With PBEsol, we obtain for the band of the antisymmetric C-H stretch of CH3 bonded to Si (6 modes per cell) at the reacting site after the step SiMe3(NMe2) → SiMe3* + NMe2* on bare Au(111) (1.2 nm² cell) (remark: such values missed their lab check in r2SCAN+rVV10; the real surface's full reconstruction is left out; the product may have lower forms) a mean harmonic wavenumber weighted by IR intensity of 3019 cm^-1.

With r2SCAN+rVV10, we obtain for the band of the S-H stretch of SH bonded to Ge (one mode per cell) at the reacting site before the step S-H* + HfCl4 → S-HfCl3* + HCl on dimerized Ge(100)-(2×1) slab with one Ge–SH and one Ge–H bond per dimer (all Ge–SH on the same side of the row) (1.3 nm² surface cell) a harmonic normal-mode frequency of 2647 cm^-1, a band position with Morse anharmonic correction of 2539 cm^-1 and a vibrational wavenumber in the harmonic approximation with hydrogen exchanged for deuterium of 1901 cm^-1.

With rev-vdW-DF2, we obtain for the band of the rock of CH3 bonded to N (the 2nd highest in wavenumber of 3 such; 2 modes per cell) at the reacting site after the step O-SiMe3* + ZrCp(NMe2)3 → O-Zr(C5H5)(NMe2)2* + SiMe3(NMe2) (earlier: SiMe3(NMe2) binds at O-H and loses NMe2 as HNMe2) on hydroxylated α-cristobalite SiO2(101) (single silanols, 4.9 OH/nm²) (1.6 nm² surface cell) (remark: such values missed their lab check in r2SCAN+rVV10; the product may have lower forms) a mean harmonic wavenumber weighted by IR intensity of 1125 cm^-1.

With r2SCAN+rVV10, we obtain for a gain peak (mostly the antisymmetric C-H stretch of CH3 bonded to Al) in the infrared difference spectrum (after less before, reacting groups only, field normal to the surface, 20 cm-1 line width) of the step AlMe3 → AlMe2* + Me* on (2×2)-O/Ru(0001), 0.25 ML in hcp hollow sites (1.0 nm² surface cell) (remark: such values missed their lab check in r2SCAN+rVV10; the product may have lower forms) a harmonic normal-mode frequency of 3082 cm^-1.

With r2SCAN, we obtain for S on O's site next to interstitial O in β-Ga2O3 in C2/m (charge 0, at a 3-fold site of O, Cs symmetry, local vibrational mode: the only one, shared by the defect's O and S) (remark: its lab check passed, but had no case like this) a mode frequency (harmonic) of 1039 cm^-1, a vibrational frequency in the harmonic approximation with the defect's sulfur-32 replaced by sulfur-34 of 1032 cm^-1 and a harmonic wavenumber after ¹⁶O → ¹⁸O isotopic substitution of the defect's oxygen of 999 cm^-1.

With HSE06-D3(BJ), we obtain for the band of the antisymmetric Al-N stretch of N bonded to three Al and Hf (mixed with the Hf-N stretch of N bonded to three Al and Hf; the highest in wavenumber of 3 such; one mode per cell) at the reacting site after the step Hf(NMe2)4 → Hf(NMe2)3* + NMe2* on bare AlN(10-10) (0.9 nm² cell) (remark: the product may have lower forms) a harmonic normal-mode frequency of 788 cm^-1.

With r2SCAN+rVV10, we obtain for the band of the O-H stretch of weakly hydrogen-bonded OH bonded to two Zn (one mode per cell) at the reacting site after the step O-H* + TiCl4 → O-TiCl3* + HCl on a-InGaZnO4 with 6.9 surface OH sites per nm² (1.2 nm² surface cell) (remark: such values missed their lab check in r2SCAN+rVV10; one small patch, and a learned potential made the glass; the product may have lower forms) a harmonic normal-mode frequency of 3782 cm^-1 and a vibrational wavenumber in the harmonic approximation with hydrogen exchanged for deuterium of 2753 cm^-1.

With r2SCAN+rVV10, we obtain for the band of the symmetric C-H stretch of CH2 bonded to C and N (3 modes per cell) at the reacting site after the step Si-H* + Hf(NEt2)4 → Si-Hf(NEt2)3* + HNEt2 on Si(100)-(2×1), with one H on each dimer atom (1.2 nm² cell) (remark: the product may have lower forms) a mean harmonic wavenumber weighted by IR intensity of 2930 cm^-1, a band position with Morse anharmonic correction of 2792 cm^-1 and a vibrational wavenumber in the harmonic approximation with hydrogen exchanged for deuterium of 2130 cm^-1.

Calculations on S on As's site next to a vacancy of Ga in CuAu-I ordered InGaAs2 in P-4m2 (In and Ga in alternate (001) planes (the real alloy is mostly random), charge -2, Cs symmetry, local vibrational mode: the 2nd highest of 2) with HSE06 at r2SCAN's lattice yield a harmonic frequency calculated in the 64-atom host supercell with one k-point of 287 cm^-1.

Calculations on the band of the wag of NH2 bonded to two Mo (one mode per cell) at the reacting site before the step NH2* → NH* + H* (earlier: NH2 is adsorbed alone) on pristine Mo(110) (1.1 nm² surface cell) with PBEsol (remark: such values missed their lab check in r2SCAN+rVV10) yield a harmonic normal-mode frequency of 676 cm^-1.

Calculations on the band of the antisymmetric Al-F stretch of F bonded to two Al (mixed with the Al-F stretch of F bonded to two Al; the higher in wavenumber of 2 such; 2 modes per cell) on fluorinated α-Al2O3(0001), with 15.3 bridging F per nm² (1.4 nm² surface cell) with r2SCAN+rVV10 (remark: such values missed their lab check in r2SCAN+rVV10) yield a mean harmonic wavenumber weighted by IR intensity of 584 cm^-1.

With rev-vdW-DF2, we obtain for the band of the torsion of CH3 bonded to N (mixed with the skeletal bend at Si bonded to three C and N; one mode per cell) at the reacting site after the step SiMe3(NMe2) → SiMe3* + NMe2* on Si3N4(0001) (β phase, clean surface) (1.5 nm² surface cell) (remark: such values missed their lab check in r2SCAN+rVV10; the product may have lower forms; less sure, as it couples to atoms that were held) a harmonic normal-mode frequency of 346 cm^-1.

Calculations on the N_Se–V_Se pair in zinc blende ZnSe in F-43m (charge +1, Cs symmetry, local vibrational mode: the 2nd highest of 4) with RPBE at r2SCAN's lattice (remark: the structure may be metastable in r2SCAN) yield a harmonic frequency calculated in the 64-atom host supercell with one k-point of 548 cm^-1.

With r2SCAN, we obtain for the Sc_Ga–N_i pair in α-GaN (charge 0, C1 but nearly Cs symmetry, local vibrational mode: the 2nd highest of 3, an asymmetric Ga-N-Sc stretch) a mode frequency (harmonic) of 793 cm^-1, a harmonic wavenumber after ¹⁴N → ¹⁵N isotopic substitution at the defect N atom of 776 cm^-1 and a harmonic LVM frequency (¹⁵N instead of ¹⁴N on one atom 1.34 Å away from the defect nitrogen) of 789 cm^-1.

Calculations on Si on In's site next to a vacancy of In in zinc-blende InP in F-43m (charge -1, C1 symmetry, local vibrational mode: the highest of 7, mainly a stretch of P-Si) with RPBE at r2SCAN's lattice yield a harmonic frequency calculated in the 64-atom host supercell with one k-point of 443 cm^-1.

Calculations on the Si_Y–V_O pair in C-type Y2O3 (charge +2, C1 symmetry, local vibrational mode: the 3rd highest of 4, mainly a stretch of O-Si) with r2SCAN (remark: its lab check passed, but had no case like this) yield a mode frequency (harmonic) of 765 cm^-1, a harmonic LVM frequency ω with ³⁰Si instead of ²⁸Si as the defect Si atom of 756 cm^-1 and a ¹⁸O-labelled mode wavenumber in the harmonic approximation (label replacing one ¹⁶O at 1.69 Å from the Si of the defect) of 745 cm^-1.

With r2SCAN+rVV10, we obtain for the band of the wag of CH2 bonded to C and Ir (mixed with the rock of CH3 bonded to C; one mode per cell) at the reacting site after the step ZnEt2 → ZnEt* + Et* on pristine Ir(111) (1.0 nm² surface cell) (remark: such values missed their lab check in r2SCAN+rVV10; noisy force constants; the product may have lower forms) a harmonic normal-mode frequency of 1161 cm^-1 and a vibrational wavenumber in the harmonic approximation with hydrogen exchanged for deuterium of 930 cm^-1.

Calculations on the Mg_Si–Ti_Si pair in 4H-SiC (4H polytype, charge 0, C1 symmetry, local vibrational mode: the 3rd highest of 4, mostly of atoms other than the defect's Mg, in a phonon gap) with r2SCAN (remark: its lab check passed, but had no case like this; the ground state's spin is unsure) yield a mode frequency (harmonic) of 659 cm^-1, a harmonic vibrational wavenumber after ²⁴Mg → ²⁶Mg substitution of the defect Mg atom of 658 cm^-1 and a harmonic frequency with ¹³C replacing one ¹²C atom 2.12 Å from the defect's Mg of 644 cm^-1.

Calculations on the N_S–N_S pair in 2H-MoS2 in P6_3/mmc (2H polytype, at the measured lattice, charge 0, D3h symmetry, local vibrational mode: the 3rd highest of 4, 2-fold degenerate) with HSE06 (remark: the structure may be metastable in r2SCAN) yield a mode frequency (harmonic) of 678 cm^-1.

With rev-vdW-DF2, we obtain for the band of the bend of OH bonded to two Hf (the 2nd highest in wavenumber of 5 such; one mode per cell) at the reacting site before the step O-H* + MoO2Cl2 → O-MoO2Cl* + HCl on a-HfO2 with 6.7 surface OH sites per nm² (1.2 nm² surface cell) (remark: such values missed their lab check in r2SCAN+rVV10; one small patch, and a learned potential made the glass) a harmonic normal-mode frequency of 771 cm^-1.

Calculations on the Ag_Zn–Si_Zn pair in wurtzite ZnO (charge +1, C1 symmetry, local vibrational mode: the highest of 5, mainly a stretch of O-Si) with RPBE at r2SCAN's lattice (remark: its lab check passed, but had no case like this) yield a mode frequency (harmonic) of 899 cm^-1.